a single Mo adatom on one layer of pseudomorphic Co on Cu(100); DFT (PBEsol) (remark: not checked against measurements; the adatom is metastable, as it's lower once it enters or rearranges the surface; the added element's arrangement is assumed); hopping diffusion barrier E_hop along the lowest-barrier direction 0.893 eV; E_a (exchange mechanism, adatom with surface atom) 0.495 eV